r²SCAN run on Ca2 N4 Ta1 Zr1 (P2/m) finished: elastic constant (C11) = 417 GPa, elastic constant (C12) = 95.6 GPa, elastic constant (C13) = 88.2 GPa, elastic constant (C22) = 407 GPa, elastic constant (C23) = 90.9 GPa, elastic constant (C33) = 376 GPa
r²SCAN+rVV10 run on Rb2NiAs2 (Cmcm) finished: field gradient Vzz (Ni) = -5.82 ×10²¹ V/m², field gradient's asymmetry (Ni) = 0.08, quadrupole coupling size (Ni) = 22.8 MHz, highest NQR line (Ni) = 11.4 MHz, field gradient Vzz (As) = 18.6 ×10²¹ V/m², field gradient's asymmetry (As) = 0.05
r²SCAN run on As1 La1 Pd1 Rh1 Sn1 (P4/nmm) finished: resistivity times mean free path along worst axis = 29.7 ×10⁻¹⁶ Ω m²
r²SCAN run on Nb5 Sn2 Ti1 (P-4m2) finished: calculated band gap with spin-orbit coupling = 0.00 eV